DFT results

According to MACE-MPA-0 (machine-learned potential), the barium cadmium sulfide Ba$_2$CdS$_3$ (Pnma) has a formation energy per atom of -1.62 eV atom⁻¹. According to r²SCAN-L, HfSn$_2$Se$_3$S$_3$ (R3) (remark: doubtful: it includes the strain energy of another functional's geometry) has a formation energy per atom of -0.79 eV atom⁻¹.